Computed values

Within r2SCAN+rVV10, the reaction O-[C4H12NSi]* + MoO2Cl2 → O-MoOCl2(O[C4H12NSi])* at a full inhibitor layer of bis(dimethylamino)dimethylsilane (bound by SiMe2(NMe2)2 + H* → SiC4H12N* + C2H7N; 1.7 per nm²) on amorphous HfO2 with 6.7×10¹⁴ OH/cm² (slab cell with a surface area of 1.19 nm²) (remark: an unconfirmed saddle; one patch of a glass that a learned potential made) is found to have a reacting Si-O distance at the transition state (shorter of two) of 1.83 Å, a reacting Si-O distance at the transition state (longer of two) of 2.06 Å and a reacting Mo···O separation at the transition state of 1.95 Å.
The reaction Ru(EtCp)(NC4H4) → C11H12NRu* + H* (by C-H scission, on the surface's metal atoms; Ru(EtCp)(NC4H4) = (ethylcyclopentadienyl)(pyrrolyl)ruthenium) at a full inhibitor layer of acetic acid (bound by AcOH → C2H3O2* + ½ H2; 5.6 per nm²), less one molecule per cell, on clean TiN (100) facet (in-plane cell area 1.78 nm², pressure of the gas 10 Pa) was studied in transition-state theory on r2SCAN+rVV10 (remark: not checked against measurements; from a constrained structure, not a true saddle; with estimated vibrations), where its log10 of the reactive uptake coefficient at 250 °C equals -7.9.
The reaction Si-H* + Ru(PhEt)(Et-chd) → Si-Ru(Et-chd)(PhEt·H)* (Ru(PhEt)(Et-chd) = (1-ethyl-1,4-cyclohexadiene)(ethylbenzene)ruthenium) on SiO2(101) (α-cristobalite, 4.9 Si-H/nm²) (slab cell with a surface area of 1.63 nm²) was studied in optB88-vdW//r2SCAN+rVV10 (remark: r2SCAN+rVV10 missed its lab check on barriers; a lower path may exist), where its activation energy from the adsorbed state equals 1.61 eV, its apparent barrier (transition state vs. separated reactants) equals 0.70 eV and its greatest barrier out of a local minimum on the reaction path equals 1.62 eV.
Within optB88-vdW//r2SCAN+rVV10, the reaction Hf(NMe2)4 → Hf(NMe2)3* + NMe2* (Hf(NMe2)4 = tetrakis(dimethylamido)hafnium) at a full inhibitor layer of butyltrihydroxysilane (bound by Si(nBu)(OH)3 → SiC4H11O3* + ½ H2; 5.4 per nm²) on bare W(110) (1.48 nm² cell) (remark: not checked against measurements; a surface atom is drawn up, over an unknown barrier; from a constrained structure, not a true saddle; its electronic state is in doubt) is found to have an apparent barrier (transition state vs. separated reactants) of 12.07 eV, an activation energy from the adsorbed state of 12.85 eV and a shift of the transition-state energy by the inhibitor, inhibited less uninhibited surface, each at its best site of 15.03 eV.